Computed values

Compound	Case	Theory	Remark	Isotropic component of the ¹⁷⁷Hf hyperfine tensor [MHz]	¹⁷⁷Hf dipolar HFC A_dip (A∥ = A_iso + 2A_dip) [MHz]
m-HfO₂	tungsten-on-hafnium substitution next to an oxygen vacancy, charge 0, spin 1, on the O site with 4 Hf at a mean 2.20 Å, about C1 symmetry, nucleus: Hf with 7 O at 2.04 to 2.25 Å, 3.4 Å from the atom with the most spin	r²SCAN on HSE06 geometries	hardly checked against measurements for such a metal; the isotropic part lacks core polarization	11.3	0.27